Computed values

[DFT (PBEsol)] a-SiO₂ with 4.1 surface OH sites per nm², band of the O-H stretch of hydrogen-bonded OH bonded to Si (the lower in wavenumber of 2 such; one mode per cell) at the reacting site before the step O-H* + SiMe3(NEt2) → O-SiMe2(NEt2)* + CH4, 1.5 nm² supercell (remark: not checked against measurements; one small patch, and a learned potential made the glass; rough, from few k-points): IR intensity per cell summed over both in-plane directions = 2600 km/mol